monoclinic Pd₄NiW [C2/c, No. 15] by r2SCAN → electronic density of states at the Fermi level N(EF) 0.83 per eV per atom
cubic NbInSr₂O₆ [Fm3̄m, No. 225] by r2SCAN → convex hull distance ΔE_hull 39 meV per atom, energy of cohesion 5.81 eV atom⁻¹, ρ 5.82 g cm⁻³
rhombohedral YAg₂NaCl₆ [R3, No. 146] by r2SCAN+rVV10 → avg. Bader charge (Na) 0.88 e, avg. Bader charge (Ag) 0.62 e, avg. Bader charge (Y) 2.19 e, avg. Bader charge (Cl) -0.72 e
tetragonal CuHfGe₂ [P4/nmm, No. 129] by r2SCAN → shear modulus 77.3 GPa, modulus of elasticity 194 GPa, negative ratio of transverse to axial strain 0.25, ρ 9.96 g cm⁻³, bulk modulus (K) 131 GPa, universal anisotropy index (5G_V/GR + KV/KR − 6) 0.32